DFT results

SOGGA gives Ti3TaAl2C2 [P3m1] an average DOS within approximately ±0.4 eV of the Fermi level of 0.380 states/eV per atom.

r2SCAN gives a neutral Ca-on-Sn antisite (8-fold site) in CaMg4Sn3 [P4/mmm] (32-atom cell) an average DOS within approximately ±0.4 eV of the Fermi level of 0.314 states/eV per atom.

PBEsol gives the (001) surface of Ti2Mo [I4/mmm] (film thickness 4.7 Å) an average DOS within approximately ±0.2 eV of the Fermi level of 1.352 states/eV per atom.

r2SCAN gives the (110) surface of Zr8C3N2 [C2/m] (film thickness 16.7 Å) a work function φ of 3.15 eV.

WC predicts that Ba4YO5 [I4] has an average DOS within approximately ±0.4 eV of the Fermi level of 0.219 states/eV per atom.

HSE12s gives a (001) film of RhPtPd4 (about 13 Å thick (on the ordered crystal's own axes), with Ni for the outermost Pd) (remark: doubtful) a work function φ of 4.30 eV.

r2SCAN gives the (001) surface of Nb2Ni7 [C2/m] (17.6 Å film) an average DOS within approximately ±0.2 eV of the Fermi level of 0.831 states/eV per atom.

r2SCAN+D3(BJ) predicts that the (001) surface of TiPdSi [Pnma] (film thickness 11.0 Å) has a computed bandgap of 0.00 eV.

PBEsol predicts that MgFeRh4Al2 [P4/mmm] has an average DOS within approximately ±0.4 eV of the Fermi level of 0.329 states/eV per atom, a spin polarisation of the electronic states near the Fermi level of -5.40 % and a maximum local spin moment of 3.194 Bohr magnetons.

PBEsol predicts that Sc4FeCo3 [I4/mmm] (remark: without LO-TO splitting) has a top zone-centre optical mode of 327 cm^-1.

PET-OMAD-S (machine-learned potential) predicts that a neutral bismuth-on-gold antisite defect (Bi_Au) in PdAuBi6 [R-3] (32-site supercell, all Δμ = 0 relative to the elemental phases) has a defect formation energy of 0.53 eV.

HLE17 predicts that the (100) surface of AgZn2BO4 [I-42m] (film thickness 11.8 Å) has a computed bandgap of 1.57 eV.

r2SCAN+rVV10 predicts that zinc substituting for nickel (Zn_Ni) (site 1 of 2) in trilayer nickelate La438 (1 out of 6) has an average DOS within approximately ±0.4 eV of the Fermi level of 0.099 states/eV per atom, a spin polarisation of the electronic states near the Fermi level of 30.42 %, a total spin magnetic moment of the cell of 3.975 Bohr magnetons and a maximum local spin moment of 0.884 Bohr magnetons.

LDA gives the (010) surface of CdSnZnO3 [P21/m] (6.6 Å film) an ionization potential (IP) of 5.12 eV.

PBEsol gives Cr substituting for Al in Sr2AlNbO6 [Fm-3m] (1 in 4) a substitution energy E_sub of 2.67 eV.

r2SCAN+SOC gives the (110) surface of RhCu4Zn5 [P4/mmm] (film thickness 6.3 Å) (remark: doubtful: the cells may differ in a second way, such as a distortion that only some of them made, so their differences needn't come from the stated change) a work function φ of 4.74 eV.

PBEsol gives RuCuAl3 [I4mm] a ΔE_f of -0.42 eV atom⁻¹.

r2SCAN gives a (001)-cut slab of In2HfO5 (around 11 Å in thickness, indices relative to the ordered structure's axes) an ionization potential (IP) of 6.32 eV.

rev-vdW-DF2 gives Sn2ReWS6Se2 [Cm] an average DOS within approximately ±0.4 eV of the Fermi level of 0.357 states/eV per atom and a ΔE_mix vs. C2/m SnWS3Se and C2/m SnReS3Se of -1.197 meV per atom.

r2SCAN-L predicts that Mg3CuAl3Ge2 [P-62m] (remark: doubtful: it includes the strain energy of another functional's geometry) has a ΔE_f of -0.17 eV atom⁻¹.

mBEEF gives the (110) surface of VGeO4 [I41md] (8.9 Å film) (remark: doubtful: it includes the strain energy of another functional's geometry) an E_surf of 0.93 J/m².

r2SCAN gives cadmium substituting for titanium (Cd_Ti) (next to 10 Pd and 4 Ti) in Ti3Pd5 [P4/mmm] (1 out of 12) a unit cell dimension a of 3.286 Å, a unit-cell edge length c of 11.46 Å, a mean dopant–neighbour distance over the 14 closest atoms of 2.960 Å and a relative change in mean atomic volume of 0.740 %.

r2SCAN gives ruthenium substituting for iridium (Ru_Ir) in La2IrGe3 [P6/mmm] (1 out of 4) a substitution energy E_sub of 0.93 eV.

sX-LDA predicts that the (11-20) surface of LaAuAsH [P3m1] (6.5 Å film) has a computed bandgap of 0.58 eV.

r2SCAN gives the (110) surface of CaHe2ZrF6 [Fm-3m] (film thickness 9.0 Å) an ionization potential (IP) of 8.74 eV.

r2SCAN predicts that a neutral Ca vacancy in Ca2NiZn7 [P-4m2] (30-atom cell, from the pure elements) has a defect formation energy of 3.09 eV.

LDA predicts that a free-standing 2D crystal of orthorhombic silicon diarsenide [Pbam] (3 monolayers) has an EA of 4.03 eV.

HSE06 predicts that CoCr2Te4 [C2/m] has a net spin moment of 1.06 μB/atom.

HSE06 predicts that In4AlBP4As2 [P1] has a ΔE_f of -0.27 eV atom⁻¹.

HSE06 gives TiAgAuGa [P4/nmm] a ΔE_f of -0.17 eV atom⁻¹.

HSE06 predicts that Na2Ga2SSe3 [C2] has a computed largest spacing between adjacent energy levels near the Fermi level of 3.087 eV and a computed gap between the highest occupied and lowest unoccupied levels of 3.087 eV.

r2SCAN gives Ta5Pd [P-1] a unit cell dimension a of 3.349 Å, a lattice parameter b of 5.432 Å, a unit-cell edge length c of 6.399 Å, a volumetric mass density of 16.01 g cm⁻³, an average nearest-neighbor distance ⟨d_NN⟩ of 2.816 Å and a mean bond length at the Pd site for 14-fold coordination of 3.024 Å.